Computed values

Calculations on Sn on In's site next to a vacancy of Zn in InGaZnO4 in P2/m (an ordered alloy) with DFT-r2SCAN (remark: the host may rearrange around Sn_In–v_Zn(+1); Sn_In–v_Zn can rearrange into a lower defect) yield a metastable ε(+1/0) − E_v of -0.14 eV.

Calculations on V_Sn in rutile SnO2 with DFT-r2SCAN (remark: v_Sn can rearrange into a lower defect) yield a metastable ε(−2/−3) − E_v of 1.27 eV.

Calculations on the Y_Zr–Y_Hf pair in ordered Hf0.5Zr0.5O2 in Pc, monoclinic (atomically ordered alloy) with DFT-r2SCAN yield a metastable ε(0/−1) − E_v of -0.01 eV and a metastable ε(−1/−2) − E_v of 0.13 eV.

Calculations on Lu on Hf's site next to Sr on Hf's site in monoclinic HfO2 in P21/c with DFT-HSE06 (remark: the host may rearrange around Lu_Hf–Sr_Hf(+2)) yield a metastable ε(+2/+1) − E_v of 0.43 eV and a metastable E_c − ε(+2/+1) of 5.26 eV.